Simulation summary

According to DFT (PBEsol), ilmenite-type ZnGeO3 (space group R-3, #148) (remark: doubtful: two programs disagree under PBEsol) has a birefringence (ne − no) of -0.047. At the DFT (PBEsol) level, SnSi4C5 (space group P3m1) shows a birefringence (ne − no) of 0.086. According to DFT (PBEsol), Al2B4N5As (space group R3, #146) (remark: doubtful: two programs disagree under PBEsol) has a birefringence (ne − no) of 0.043. According to DFT (PBEsol), SnGe2O6 (space group P-31m, #162) (remark: doubtful: two programs disagree under PBEsol) has a birefringence (ne − no) of -0.045. At the DFT (PBEsol) level, potassium lithium magnesium telluride (KLiMgTe2) (space group I-4m2, #119) shows a birefringence (ne − no) of -0.042. According to r²SCAN+D3(BJ)-ATM, CaBiO3 (space group R3) (at 10 GPa) (remark: doubtful) has a birefringence (ne − no) of -0.017. According to DFT (r2SCAN), HfGeO4 (space group I41/amd, #141) (remark: doubtful: two programs disagree under PBEsol) has a birefringence (ne − no) of 0.104. At the DFT (PBEsol) level, sodium bismuth sulfide (Na3BiS4) (space group I-43m, #217) shows a birefringence (ne − no) of 0.000. At the DFT (r2SCAN) level, calcium zinc tungsten oxide (Ca2ZnWO6) (space group I4/m, #87) (remark: doubtful) shows a birefringence (ne − no) of 0.015. At the DFT (LDA) level, palladium thallium chloride (PdTl2Cl6) (space group Fm-3m, #225) shows a birefringence (ne − no) of 0.000. According to DFT (PBEsol), Zn6GeO8 (space group Fm-3m, #225) has a birefringence (ne − no) of 0.000. At the DFT (PBEsol) level, Zn2PBr (space group I-42d, #122) (remark: doubtful: two programs disagree under PBEsol) shows a birefringence (ne − no) of 0.046. According to DFT (PBEsol), gallium oxide (Ga2O3) (space group R-3, #148) (external pressure of 9 GPa) (remark: doubtful: two programs disagree under PBEsol) has a birefringence (ne − no) of -0.096. According to EV93, potassium vanadium chloride (KVCl6) (space group F-43m, #216) has a birefringence (ne − no) of 0.000. At the DFT (PBEsol) level, magnesium scandium aluminum oxide (Mg2Sc3AlO8) (space group R-3m, #166) shows a birefringence (ne − no) of -0.064. According to DFT (r2SCAN), TlPF6 (space group R-3m, #166) (+1.6% (0001) biaxial strain, out-of-plane dimension fixed) (remark: doubtful: two programs disagree under PBEsol) has a birefringence (ne − no) of 0.034. At the DFT (PBEsol) level, scandium gold oxide (ScAuO2) (space group P63/mmc, #194) (remark: doubtful: two programs disagree under PBEsol) shows a birefringence (ne − no) of -0.320. According to DFT (r2SCAN), Fr2AsCl5 (space group I4mm, #107) (+1.5% (001) biaxial strain, out-of-plane dimension fixed) (remark: doubtful: two programs disagree under PBEsol) has a birefringence (ne − no) of -0.121. According to DFT (PBEsol), potassium sodium arsenide (K2NaAs) (space group F-43m, #216) has a birefringence (ne − no) of 0.000. According to DFT (PBEsol), Ca8N4Se (space group F-43m, #216) has a birefringence (ne − no) of 0.000. According to DFT (r2SCAN), magnesium cadmium sulfide (MgCd2S3) (space group P-3m1, #164) ((0001) in-plane biaxial strain of +1.5%) (remark: doubtful: two programs disagree under PBEsol) has a birefringence (ne − no) of -0.025. At the r²SCAN+D4 level, CaCdSi2N4 (space group I-4, #82) (in the CaZnSi2N4 lattice) (remark: doubtful) shows a birefringence (ne − no) of -0.045. At the EV93 level, the Ba-Sr-Au-Bi compound BaSrAuBi (space group F-43m, #216) shows a birefringence (ne − no) of 0.000. According to DFT (PBEsol), indium aluminum oxide (InAl3O6) (space group R-3, #148) has a birefringence (ne − no) of -0.111. At the DFT (PBEsol) level, PbS2 (space group Pa-3) shows a birefringence (ne − no) of 0.000. According to DFT (PBEsol), rubidium silver rhodium fluoride (Rb2AgRhF6) (space group Fm-3m, #225) (in the Cs2AgRhF6 lattice) has a birefringence (ne − no) of 0.000. Measurements on ZnO (hexagonal, P63mc) find a size of the birefringence of 0.016 (at 589 nm). According to DFT (PBEsol), zinc-blende ZnO has a birefringence (ne − no) of 0.000. At the DFT (r2SCAN) level, cesium rubidium vanadium nitride (CsRbV2N4) (space group F-43m, #216) shows a birefringence (ne − no) of 0.000. At the DFT (r2SCAN) level, cesium actinium oxide (CsAcO2) (space group P63/mmc, #194) (remark: doubtful: two programs disagree under PBEsol) shows a birefringence (ne − no) of -0.064. At the DFT (PBEsol) level, CsSbCl6 (space group R-3, #148) ((0001) in-plane biaxial strain of +1.2%) (remark: doubtful: two programs disagree under PBEsol) shows a birefringence (ne − no) of 0.045. At the DFT (PBEsol) level, cesium silver fluoride (CsAgF6) (space group R-3m, #166) (external pressure of 1.5 GPa) (remark: doubtful: two programs disagree under PBEsol) shows a birefringence (ne − no) of -0.055. At the DFT (PBEsol) level, Be2Zn3S3Se2 (space group R3m, #160) shows a birefringence (ne − no) of 0.033.